Simulation summary

Within GGA-PBEsol, the band of the umbrella of CH3 bonded to C (one mode per cell) at the reacting site after the step O-H* + O-Si(nPr)Cl2* → (O)2Si(nPr)Cl* + HCl (earlier: Si(nPr)Cl3 binds at O-H and loses Cl as HCl) on a-SiO2 terminated by OH at an areal density of 4.1 nm⁻² (cell covering 1.5 square nanometres) (remark: such values missed their lab check in r2SCAN+rVV10; one small patch, and a learned potential made the glass; the product may have lower forms) is found to have a ν̃_harm of 1339 1/cm.